Simulation summary

CuGeO3 (space group C2/m), freestanding sheet, N = 2 layers
functional: EV93
remark: not the ground state
largest single-site spin moment (m_max): 0.633 Bohr magnetons

CrV11 (space group Cmmm), (010) facet, film thickness 18.8 Å
functional: DFT (LDA)
remark: doubtful: it includes the strain energy of another functional's geometry
γ_surf: 2.81 J m⁻²

Al2GeMg3O8 (space group Cm), neutral O vacancy (site 6 of 8), 28 atoms/cell
functional: mBJ
calculated largest energy gap near the Fermi level: 2.475 eV
calculated occupied-unoccupied gap: 2.236 eV

In6TeS2Se3 (space group P3m1)
functional: N12
remark: doubtful: it includes the strain energy of another functional's geometry
formation energy from the elements: -0.38 eV atom⁻¹